Q: What does transition-state theory on optB88-vdW//r2SCAN+rVV10 give for the reaction OH* + phenol → OPh* + H2O on methyl-terminated amorphous SiO2 with residual OH (2.8 Si-CH3 and 1.4 OH per nm²), a model of SiOCH (1.45 nm² cell, gas at 10 Pa) (remark: r2SCAN+rVV10 missed its lab check on sticking probabilities; one patch of a glass that a learned potential made; the slab may have a lower form; with estimated vibrations)?
A: The lg(r_net / s⁻¹) per site, competing pathways excluded, T = 150 °C is -7.3, the lg(r_net / s⁻¹) per site, competing pathways excluded, T = 250 °C is -6.2, the lg(r_net / s⁻¹) per site, competing pathways excluded, T = 350 °C is -5.4 and the lg(r_net / s⁻¹) per site, competing pathways excluded, T = 450 °C is -4.9.